DFT results

optPBE-vdW gives In substituting for Si in MgCu2SiS2Se2 (Fmm2) (1 in 4) (remark: doubtful: it includes the strain energy of another functional's geometry) a substitution energy E_sub of 0.37 eV.
HSE06 gives the (100) surface of VPd5 (Cmmm) (3.8 Å film) a net magnetic moment μ of 0.30 μB per atom.
SevenNet-0 (machine-learned potential) predicts that a neutral O interstitial (Oᵢ) in tetragonal ordered ScHf₀.₅Zr₂Ti₀.₅ (P4/mmm, no. 123) (32-atom cell, from the pure elements) has a formation energy E_f of -3.82 eV.
PBEsol predicts that tetragonal Fe₅TaTi₄ (P4/mmm, no. 123) has a frequency of the lowest Γ-point optical mode (negative values denote imaginary frequencies) of 62.43 cm^-1.
vdW-DF-cx predicts that the (10-11) facet of rhombohedral Sn₄Rh₃ (R-3m, no. 166) (10.5 Å film) has an average DOS within approximately ±0.2 eV of the Fermi level of 0.572 states/eV per atom.
LDA gives the (010) facet of orthorhombic Pt₅Rh₆Ta (Cmmm, no. 65) (5.8 Å film) an average DOS within approximately ±0.2 eV of the Fermi level of 1.524 states/eV per atom.
LDA predicts that a neutral O interstitial (Oᵢ) in monoclinic Ga₇Zn₅La (C2, no. 5) (26-atom cell, from the pure elements) (remark: doubtful: it includes the strain energy of another functional's geometry) has a formation energy E_f of -2.57 eV.
r2SCAN+D4 gives a neutral Al-site vacancy (V(Al)) (site 4 of 4) in trigonal Al₄In₂P₅Sb (P3m1, no. 156) (36-atom cell) (remark: doubtful: the moment doesn't fit the electron count, so bands are partly filled on this k-mesh) a net spin magnetisation per cell of 2.111 Bohr magnetons and a maximum local spin moment of 0.310 Bohr magnetons.
mBJ predicts that tetragonal SnCa₂O₄ (I4/mmm, no. 139) has a calculated E_gap of 4.79 eV. In the lab, SnCa2O4 (Pbam) shows a band gap of 5.05 eV.
WC gives the (110) facet of cubic BiInMg (F-43m, no. 216) (9.9 Å film) (remark: doubtful: it includes the strain energy of another functional's geometry) a surface energy σ of 0.56 J m-2.
PET-OMat-S (machine-learned potential) predicts that Ga2SiSe (I-42d) (remark: without LO-TO splitting) has a highest phonon wavenumber at q = 0 (without LO–TO splitting) of 392 cm^-1.
HISS predicts that the (001) surface of TaPt2 (Pnma) (17.0 Å film) has an electron work function of 4.10 eV.